Within r2SCAN+rVV10, polar orthorhombic (Pca21) HfO2 with Sc on 6.25% of the cation sites and compensating vacancies on 1.56% of the O sites (clamped to the polar phase's (111) plane at +3% biaxial strain, in its own lowest orientation, one quasi-random Hf30Sc2O63 cell) is found to have a mean Bader net atomic charge on scandium of 2.12 e, a mean Bader net atomic charge on hafnium of 2.73 e and a mean Bader net atomic charge on oxygen of -1.37 e.